Calculated properties

Compound; Space group; System; Theory; Remark; Result
Ta3MoS8; #194; -; r2SCAN+rVV10; the magnetic order is undecided; "site magnetic moment (max.) 0.25 μB; saturation magnetic polarisation Js 0.05 T; magnitude of the spin polarization at the Fermi level 67 %"
Ra5Hg4Sb2; #164; -; r2SCAN+D4; -; V/N 45.2 Å3/atom
Ca10(AsO4)6(O2); #147; (01-11)-oriented surface; DFT (r2SCAN); may be polar; E_surf 0.88 J/m^2
Mn4ScN5; #71; -; DFT-PBEsol; -; net magnetization 0.00 Bohr magnetons per atom